{"formula": "AlN(0001) slab with three F adatoms per four first-layer Al atoms", "case": "surface Al atom (bonded to 3 N, and to Cl of the adsorbate; 1.7 Å below the adsorbate-free surface's top heavy atom; one of 3 alike) beside intact adsorbed SiCl4, areal coverage of 1.00 per square nanometer", "xc": "r²SCAN ΔSCF on r²SCAN+rVV10 geometries", "remark": "its lab check passed, but had no case like this; the slab has an unscreened polarization field; at best metastable, as a reacted form is lower; a bond of the surface opens", "Al 2p3/2 XPS shift due to final-state effects, measured from the substrate's own peak [eV]": 0.08}